With rev-vdW-DF2, we obtain for the band of the antisymmetric C-H stretch of CH3 bonded to C (12 modes per cell) at the reacting site after the step O-H* + Mo(NtBu)2(NMe2)2 → O-Mo(NtBu)2(NMe2)* + HNMe2 on α-cristobalite SiO2(101) with 4.9 single silanols per nm² (1.6 nm² cell) (remark: the product may have lower forms) a mean length of the stretching bonds of 1.101 Å.
With PBEsol, we obtain for the band of the antisymmetric C-H stretch of CH3 bonded to C (2 modes per cell) at the reacting site after the step Si-H* + Si(nPr)(OMe)3 → Si-Si(nPr)(OMe)2* + MeOH on H-passivated Si(100)-2×1 surface made up of H–Si–Si–H dimers (cell area 1.2 nm²) (remark: the product may have lower forms) a mean length of the stretching bonds of 1.104 Å.